{"compound": "ordered AlSb0.875As0.125", "space_group": "Fmm2", "method": "PBEsol", "remark": "without LO-TO splitting", "highest optical phonon frequency at Γ [cm-1]": 341}